Calculations on CoPt$_{2}$NiGe$_{4}$ (Pm) with MACE-MPA-0 (machine-learned potential) yield a volume of 15 Å³/atom.

With vdW-DF-cx, we obtain for AlB$_{3}$N$_{4}$ (Imm2) a calculated band gap of 2.4 eV.

With PET-OMAD-S (machine-learned potential), we obtain for a nanosheet of InGaSTe$_{2}$ (using the InSbSTe$_{2}$ cell parameters) (remark: without LO-TO splitting) a highest zone-center phonon frequency of 210 cm-1.

With r2SCAN, we obtain for CeNi$_{2}$Ga$_{2}$ (I4/mmm) a calculated band gap of 0.0 eV.